First-principles data

crystal  symmetry  experiment  functional  result
orthorhombic Y5ZrIr6  Cmmm  -  r2SCAN  R(450 nm) 34 %; R(550 nm) 46 %; R(633 nm) 60 %; R(650 nm) 61 %
tetragonal Ag2WS4  I-42m  -  r²SCAN+rVV10  ΔE_f -0.3 eV/atom
monoclinic CuZn(SeO3)2  P21/c  -  r2SCAN  local magnetic moment on Cu 0.68 μ_B
cubic TaFeAs  F-43m  -  r2SCAN  atomic volume 15 A^3/atom
monoclinic Au3GeSb  C2/m  -  r2SCAN  ε_2 at 0.5 eV excluding the intraband (Drude) term 80; ε_2 at 0.75 eV excluding the intraband (Drude) term 51; ε_2 at 1 eV excluding the intraband (Drude) term 38; ε_2 at 1.25 eV excluding the intraband (Drude) term 38; ε_2 at 1.5 eV excluding the intraband (Drude) term 34; ε_2 at 2 eV excluding the intraband (Drude) term 28
cubic MnRuIrSn  F-43m  -  r2SCAN  total magnetic moment per atom 0.0 μB/atom
SrPdZn6  P4/mmm  -  r2SCAN  real part ε_1 of the complex permittivity for 633 nm light -22; Im(ε) at 633 nm 13
orthorhombic La3InS6  P21212  density 5.2 g/cm³ (La3InS6 type, single crystal, directly measured density)  r2SCAN  ρ_calc 4.93 g/cm^3